According to rev-vdW-DF2, the surface reaction Mo(N(CH₃)₂)4(ads) → Mo(CH₃NCH₂)(N(CH₃)₂)3(ads) + H(ads) on Mo(110) at a preadsorbed C coverage of 9.1 nm⁻² (supercell area of 1.75 nm²) (remark: this method puts whole depositions too far uphill; the surface itself rearranges; the layer rearranges into a lower form than its reference; it may split as it lands; the layer has a lower arrangement that the search missed; may include a further rebuilding of the surface) has an energy change of the surface reaction, each species adsorbed on its own of -0.65 eV.
At the rev-vdW-DF2//r2SCAN+rVV10 level, the reaction SiH2Cl* → SiH2* + Cl* (decomposition of an adsorbed fragment; the group's Cl moves to a surface Si atom that is three or more bonds from its site, and its Si atom bonds to a surface Si atom that is two bonds from its site) at the two atoms of one dimer (Si-SiH2Cl and Si-Cl) on otherwise clean silicon(001)-2×1 with one carbon atom in the nearest like top site not bonded to the site (2.36 nm² supercell) (remark: not checked against measurements) shows a reaction energy into the product at the optimal site identified of -0.72 eV.